Simulation summary

Compound; Symmetry; Functional; Remark; Piezoelectric modulus e11 [C/m2]; Piezoelectric modulus e14 [C/m2]; Piezoelectric modulus e15 [C/m2]; Piezoelectric modulus e22 [C/m2]; Piezoelectric modulus e31 [C/m2]; Piezoelectric modulus e33 [C/m2]
MgCo2F6; R3; r²SCAN+U and PBEsol+U; signs depend on the cell's orientation; 0.00; 0.09; 0.06; 0.06; 0.02; -0.02